Computed values

Fe2Ni2Al [R-3m, #166] / r²SCAN / magnetic moment per atom 1.32 Bohr magnetons per atom